DFT results

RbLaSi(CN2)4 [I-4] was studied in r²SCAN shifted to the HSE06 gap, where its refractive index n (λ → ∞) equals 1.77, its electronic contribution to the dielectric constant equals 3.13, its real part of the complex refractive index at 589 nm equals 1.80, its Δn(λ → ∞) equals 0.231, its double refraction for 589 nm light equals 0.251 and its Abbe's number equals 32. Within DFT-r2SCAN, Ba5V3O12Cl [P63/m] is found to have an electron density-of-states effective mass of 17 m₀, an electron effective density of states (Nc) at 300 K of 1.7e+21 cm^-3, an energy of the next conduction band above the lowest one of 0.00 eV, an effective mass of holes of 15 m₀, a valence-band density-of-states effective mass of 8.2 m₀ and a N_v at 300 K of 5.9e+20 cm^-3.